Cs₃Al₃OSe₅ (P1̄), (100) facet by r2SCAN -> IP 4.3 eV
Ba2SbO4 (I4/mmm), (211) surface by PBEsol -> IP 3.8 eV
nickel stannate (R3c), (112̄0) facet by r2SCAN+U -> IP 6.8 eV
wurtzite MgS (P63mc), (10-10) surface by r2SCAN -> IP 6.6 eV